Simulation summary

GGA-PBE run on orthorhombic La2YNbO7 (Ama2) (remark: doubtful: the cell and its end members may not have kept one structure) finished: mixing enthalpy with respect to Cmcm La3NbO7 and Cmcm Y3NbO7 = -13.23 meV per atom
DFT-LDA run on monoclinic LaY5Nb2O14 (C2/m) (remark: doubtful: the cell and its end members may not have kept one structure) finished: mixing enthalpy with respect to Cmcm La3NbO7 and Cmcm Y3NbO7 = -18.06 meV per atom
SevenNet-0 (machine-learned potential) run on LaY2NbO7 (Cmcm) (remark: doubtful: the cell and its end members may not have kept one structure) finished: mixing enthalpy with respect to Cmcm La3NbO7 and Cmcm Y3NbO7 = -25.38 meV per atom